Calculated properties

compound  space group  system  theory  remark  result
LaCaBa  P4/nmm  -  HSE06  -  density of states within about 0.4 eV of the Fermi energy 1.168 states/eV per atom
A15 AuV3  -  substitutional Y on the Au site, 1 in 8  PBEsol  -  density of states within about 0.4 eV of the Fermi energy 1.362 states/eV per atom
Sc2GeSe  R-3m  neutral missing Ge atom, 28-atom cell  HSE06  -  density of states within about 0.4 eV of the Fermi energy 0.211 states/eV per atom
CoFe2YC  P4/mmm  -  HSE06  -  density of states within about 0.4 eV of the Fermi energy 0.354 states/eV per atom; spin polarization near the Fermi level -80.35 %; largest single-site spin moment (m_max) 2.766 Bohr magnetons
Pd2Ti  I4/mmm  -  r2SCAN+D3(BJ)  -  density of states within about 0.4 eV of the Fermi energy 0.594 states/eV per atom
GaFe2Si  P4/mmm  substitutional In on the Si site, 1 in 8  HISS  -  density of states within about 0.4 eV of the Fermi energy 0.220 states/eV per atom; spin polarization near the Fermi level -31.30 %; largest single-site spin moment (m_max) 2.395 Bohr magnetons
IrWNbO9  P3  neutral W interstitial, 36-atom cell  PBEsol  -  density of states within about 0.4 eV of the Fermi energy 0.379 states/eV per atom
Mg3Cu8In  Cm  neutral Cu-on-Mg antisite (next to 12 Cu, 1 In and 3 Mg), 36-atom cell  PBEsol  -  density of states within about 0.4 eV of the Fermi energy 0.385 states/eV per atom
Zr5Sb3As  P63/mcm  -  r2SCAN+rVV10+SOC  -  density of states within about 0.4 eV of the Fermi energy 0.527 states/eV per atom
PtIrScMg  P4mm  neutral missing Ir atom, 32-atom cell  r2SCAN  -  density of states within about 0.4 eV of the Fermi energy 0.285 states/eV per atom
TlAuSb  Pna21  substitutional Pb on the Tl site (site 2 of 2), 1 in 8  HSE06  -  density of states within about 0.4 eV of the Fermi energy 0.258 states/eV per atom
In3SbSe2  I4/mmm  -  SOGGA  doubtful  density of states within about 0.4 eV of the Fermi energy 0.306 states/eV per atom
Co2Sb2TeS  P21  -  LDA  doubtful: the average over energy may be far from the value at the Fermi level itself, and can even change the other way  density of states within about 0.4 eV of the Fermi energy 0.363 states/eV per atom
GaZnAg6  P4/mmm  substitutional Cd on the Ga site, 1 in 4  HSE06  -  density of states within about 0.4 eV of the Fermi energy 0.254 states/eV per atom
Pd4Mg8Ca  C2/m  substitutional Zr on the Ca site, 1 in 4  BEEF-vdW  -  density of states within about 0.4 eV of the Fermi energy 0.468 states/eV per atom
anti-ThCr2Si2-type BiLa2O2  -  substitutional Lu on the Bi site, 1 in 5  r2SCAN  doubtful: a missing or small moment may come from starting with too little spin, or none  density of states within about 0.4 eV of the Fermi energy 0.192 states/eV per atom
Nb2Mn3Pt  R-3m  neutral Mn-on-Nb antisite, 24-atom cell  PBEsol  -  density of states within about 0.4 eV of the Fermi energy 1.145 states/eV per atom; spin polarization near the Fermi level 0.66 %; total spin magnetic moment of the cell 2.664 Bohr magnetons; largest single-site spin moment (m_max) 3.062 Bohr magnetons
purple plague (Al2Au)  Fm-3m  -  vdW-DF3-opt2  -  density of states within about 0.4 eV of the Fermi energy 0.299 states/eV per atom
dhcp Al  P63/mmc  -  r2SCAN  -  density of states within about 0.4 eV of the Fermi energy 0.363 states/eV per atom
Ge7Si5C2  R3m  substitutional P on the Ge site (site 7 of 7), 14.3% P  HSE06  -  density of states within about 0.4 eV of the Fermi energy 0.099 states/eV per atom
La5Ga2Sn  I4/mcm  neutral Ga-on-La antisite (14-fold site), 32-atom cell  HSE06  -  density of states within about 0.4 eV of the Fermi energy 0.737 states/eV per atom
RuV7  Im-3m  substitutional Mn on the vanadium site (next to 8 V), 1 in 28  r2SCAN  -  density of states within about 0.4 eV of the Fermi energy 1.171 states/eV per atom
Mo9Ta2  P-1  -  BEEF-vdW  -  density of states within about 0.4 eV of the Fermi energy 0.525 states/eV per atom
SnTaK2O6  Fm-3m  neutral missing O atom, 30-atom cell  r2SCAN  -  density of states within about 0.4 eV of the Fermi energy 0.371 states/eV per atom
La2AgAuSi2  C2/m  -  HISS  -  density of states within about 0.4 eV of the Fermi energy 0.346 states/eV per atom
GaAuPt6  P4/mmm  substitutional Hg on the Au site, 1 in 4  PBEsol  -  density of states within about 0.4 eV of the Fermi energy 0.847 states/eV per atom
Ba8RhPtAg2  P2/m  neutral Rh interstitial, 24-atom cell  MVS  -  density of states within about 0.4 eV of the Fermi energy 0.628 states/eV per atom
Y2La2Ge2O  I4/mmm  -  r2SCAN  doubtful: the average over energy may be far from the value at the Fermi level itself, and can even change the other way  density of states within about 0.4 eV of the Fermi energy 0.731 states/eV per atom
Sc9Mg3O2  P-3m1  -  HSE06  -  density of states within about 0.4 eV of the Fermi energy 0.659 states/eV per atom
RaAs3  C2/m  -  MS0  -  density of states within about 0.4 eV of the Fermi energy 0.074 states/eV per atom
InZr3Hf3  P63/m  neutral Hf-on-In antisite defect, 28-atom cell  PBEsol  -  density of states within about 0.4 eV of the Fermi energy 1.028 states/eV per atom
SnGa4Pd3Ba2  C222  -  r2SCAN+SOC  -  density of states within about 0.4 eV of the Fermi energy 0.517 states/eV per atom